Simulation summary

La3PAs2 (Immm) was studied in BEEF-vdW, where its energy of formation equals -1.6 eV per atom.
Within PET-OMat-S+D3(BJ) (machine-learned potential), Na2ScSbS4 (P2/m) is found to have an energy of formation of -1.3 eV per atom.